formula  symmetry  case  method  result
rhombohedral diindium sulfide  R-3m, rhombohedral  -  DFT (r2SCAN)  phonon-limited resistivity at 300 K along the most conductive direction (r2SCAN, with any spin-orbit correction) 67.40 micro-ohm cm
La2Pd15Cd2  R-3m  spin-orbit: if heavy  DFT (r2SCAN)  phonon-limited resistivity at 300 K along the most conductive direction (r2SCAN, with any spin-orbit correction) 59.52 micro-ohm cm; maximum-to-minimum directional resistivity ratio from r2SCAN with any spin-orbit coupling correction 1.69; phonon-limited resistivity at 77 K from the Ziman formula (r2SCAN, including any spin-orbit correction) 15.29 micro-ohm cm; relative increase in electron-phonon resistivity with temperature at 300 K in r²SCAN (spin-orbit correction included, if any) 0.342 % per K; electron transport relaxation time τtr at 300 K (Drude model, r2SCAN, incl. any SOC correction) 8.3 fs; ħω_p (r2SCAN, incl. any SOC correction) 2.93 eV
rhombohedral MoV6  R-3, rhombohedral  -  DFT (r2SCAN)  phonon-limited resistivity at 300 K along the most conductive direction (r2SCAN, with any spin-orbit correction) 31.40 micro-ohm cm
tetragonal N5Ti8  P-4m2, tetragonal  -  DFT (r2SCAN)  phonon-limited resistivity at 300 K along the most conductive direction (r2SCAN, with any spin-orbit correction) 49.76 micro-ohm cm
tetragonal Ag4Pd5  I4/mmm, tetragonal  -  DFT (r2SCAN)  phonon-limited resistivity at 300 K along the most conductive direction (r2SCAN, with any spin-orbit correction) 3.22 micro-ohm cm
tetragonal Al2SiZr  I-4m2, tetragonal  -  DFT (r2SCAN)  phonon-limited resistivity at 300 K along the most conductive direction (r2SCAN, with any spin-orbit correction) 27.58 micro-ohm cm
Mo3B2  P4/mbm  -  DFT (r2SCAN)  phonon-limited resistivity at 300 K along the most conductive direction (r2SCAN, with any spin-orbit correction) 19.27 micro-ohm cm
trigonal GaNTiV  P-3m1, trigonal  -  DFT (r2SCAN)  phonon-limited resistivity at 300 K along the most conductive direction (r2SCAN, with any spin-orbit correction) 19.88 micro-ohm cm
NbVP  Pnma  -  DFT (r2SCAN)  phonon-limited resistivity at 300 K along the most conductive direction (r2SCAN, with any spin-orbit correction) 29.69 micro-ohm cm
trigonal Li7Mg2  P-3m1, trigonal  spin-orbit: if heavy  DFT (r2SCAN)  phonon-limited resistivity at 300 K along the most conductive direction (r2SCAN, with any spin-orbit correction) 13.10 micro-ohm cm; maximum-to-minimum directional resistivity ratio from r2SCAN with any spin-orbit coupling correction 1.09; phonon-limited resistivity at 77 K from the Ziman formula (r2SCAN, including any spin-orbit correction) 2.06 micro-ohm cm; relative increase in electron-phonon resistivity with temperature at 300 K in r²SCAN (spin-orbit correction included, if any) 0.370 % per K; electron transport relaxation time τtr at 300 K (Drude model, r2SCAN, incl. any SOC correction) 9.2 fs; ħω_p (r2SCAN, incl. any SOC correction) 6.29 eV
orthorhombic Ag5GaPd6  Immm, orthorhombic  -  DFT (r2SCAN)  phonon-limited resistivity at 300 K along the most conductive direction (r2SCAN, with any spin-orbit correction) 3.29 micro-ohm cm
orthorhombic GeSiZr3  Cmmm, orthorhombic  -  DFT (r2SCAN)  phonon-limited resistivity at 300 K along the most conductive direction (r2SCAN, with any spin-orbit correction) 35.49 micro-ohm cm
MnP-type molybdenum monoarsenide  -  -  DFT (r2SCAN)  phonon-limited resistivity at 300 K along the most conductive direction (r2SCAN, with any spin-orbit correction) 46.58 micro-ohm cm
orthorhombic GeSr4Zn3  Pmm2, orthorhombic  -  DFT (r2SCAN)  phonon-limited resistivity at 300 K along the most conductive direction (r2SCAN, with any spin-orbit correction) 36.10 micro-ohm cm
cubic CuIn2Se4  Fd-3m, cubic  spin-orbit: if heavy  DFT (r2SCAN)  phonon-limited resistivity at 300 K along the most conductive direction (r2SCAN, with any spin-orbit correction) 44.92 micro-ohm cm; maximum-to-minimum directional resistivity ratio from r2SCAN with any spin-orbit coupling correction 1.00; phonon-limited resistivity at 77 K from the Ziman formula (r2SCAN, including any spin-orbit correction) 8.27 micro-ohm cm; relative increase in electron-phonon resistivity with temperature at 300 K in r²SCAN (spin-orbit correction included, if any) 0.352 % per K; electron transport relaxation time τtr at 300 K (Drude model, r2SCAN, incl. any SOC correction) 22.4 fs; intraband plasma energy at the r2SCAN level 2.21 eV
La4ON2  I4/mmm  spin-orbit: if heavy  DFT (r2SCAN)  phonon-limited resistivity at 300 K along the most conductive direction (r2SCAN, with any spin-orbit correction) 35.14 micro-ohm cm; maximum-to-minimum directional resistivity ratio from r2SCAN with any spin-orbit coupling correction 1.39; phonon-limited resistivity at 77 K from the Ziman formula (r2SCAN, including any spin-orbit correction) 5.18 micro-ohm cm; relative increase in electron-phonon resistivity with temperature at 300 K in r²SCAN (spin-orbit correction included, if any) 0.379 % per K; electron transport relaxation time τtr at 300 K (Drude model, r2SCAN, incl. any SOC correction) 6.4 fs; ħω_p (r2SCAN, incl. any SOC correction) 4.44 eV
tetragonal InMoTi2  P4/mmm, tetragonal  -  DFT (r2SCAN)  phonon-limited resistivity at 300 K along the most conductive direction (r2SCAN, with any spin-orbit correction) 33.70 micro-ohm cm
tetragonal Cu5GaPd2  P4/mmm, tetragonal  spin-orbit: if heavy  DFT (r2SCAN)  phonon-limited resistivity at 300 K along the most conductive direction (r2SCAN, with any spin-orbit correction) 5.75 micro-ohm cm; maximum-to-minimum directional resistivity ratio from r2SCAN with any spin-orbit coupling correction 1.75; phonon-limited resistivity at 77 K from the Ziman formula (r2SCAN, including any spin-orbit correction) 1.19 micro-ohm cm; relative increase in electron-phonon resistivity with temperature at 300 K in r²SCAN (spin-orbit correction included, if any) 0.354 % per K; τ_Drude(300 K) 25.8 fs; intraband plasma energy at the r2SCAN level 5.32 eV
trigonal C2TiV3Zn2  P3m1, trigonal  -  DFT (r2SCAN)  phonon-limited resistivity at 300 K along the most conductive direction (r2SCAN, with any spin-orbit correction) 69.46 micro-ohm cm
Cr3Si-type AsV3  -  -  DFT (r2SCAN)  phonon-limited resistivity at 300 K along the most conductive direction (r2SCAN, with any spin-orbit correction) 75.38 micro-ohm cm
orthorhombic Ni3RhY4  Pmm2, orthorhombic  -  DFT (r2SCAN)  phonon-limited resistivity at 300 K along the most conductive direction (r2SCAN, with any spin-orbit correction) 25.07 micro-ohm cm
tetragonal In4KNa8  I4/mmm, tetragonal  -  DFT (r2SCAN)  phonon-limited resistivity at 300 K along the most conductive direction (r2SCAN, with any spin-orbit correction) 8.83 micro-ohm cm
tetragonal Ba3Nb2S7  I4/mmm, tetragonal  -  DFT (r2SCAN)  phonon-limited resistivity at 300 K along the most conductive direction (r2SCAN, with any spin-orbit correction) 37.86 micro-ohm cm
CaNi5Si2  Immm  -  DFT (r2SCAN)  phonon-limited resistivity at 300 K along the most conductive direction (r2SCAN, with any spin-orbit correction) 10.57 micro-ohm cm